{"formula": "ordered Cs0.5K0.5VS2", "sg": "I-4", "xc": "DFT (PBE)", "V/N [A^3/atom]": 28.7}
{"formula": "Ca3Mn2B10", "sg": "P2/m", "xc": "r2SCAN meta-GGA", "V/N [A^3/atom]": 10.3}
{"formula": "Sr3Al2Si3", "sg": "P-62m", "xc": "r2SCAN meta-GGA", "mass density [g cm⁻³]": 3.05, "ΔE vs. competing phases [meV/atom]": 95, "cohesive energy [eV/atom]": 3.71, "density of states at the Fermi energy [per eV per atom]": 0.30}
{"formula": "AlHSe", "sg": "Pnma", "xc": "r2SCAN+rVV10", "enthalpy of formation [eV/atom]": -0.55}
{"formula": "CuFeF6", "sg": "P4_2nm", "xc": "a learned potential, on a structure that the potential relaxed and DFT didn't", "MLIP-relaxed volume (no DFT relaxation) [A^3/atom]": 11.53, "MLIP formation energy (MLIP-relaxed structure, no DFT relaxation) [eV/atom]": -1.961, "MLIP energy above competing phases (MLIP-relaxed structure, no DFT relaxation) [meV/atom]": 29}
{"formula": "KLu(CO3)2", "sg": "C2/c", "xc": "HSE06 hybrid DFT", "calculated VBM–CBM gap [eV]": 6.49}
{"formula": "Ra3SrTh2O8", "sg": "Cm", "xc": "r2SCAN meta-GGA", "net magnetization [μ_B/atom]": 0.00}
{"formula": "Cu3InI6", "sg": "P-31m", "xc": "r2SCAN+rVV10", "enthalpy of formation [eV/atom]": -0.35}
{"formula": "PbLa2S4", "sg": "I-42d", "xc": "r2SCAN+rVV10", "mass density [g cm⁻³]": 6.04, "ΔE vs. competing phases [meV/atom]": 4, "cohesive energy [eV/atom]": 5.41}
{"formula": "Ba2CuPdO4", "sg": "Amm2", "xc": "r2SCAN+rVV10", "mass density [g cm⁻³]": 6.34, "ΔE vs. competing phases [meV/atom]": 36, "cohesive energy [eV/atom]": 4.91}
{"formula": "H2POI3", "sg": "Cm", "xc": "HSE06 hybrid DFT", "calculated VBM–CBM gap [eV]": 2.57}
{"formula": "KLiS2O7", "sg": "P1", "xc": "r2SCAN meta-GGA", "enthalpy of formation [eV/atom]": -1.77}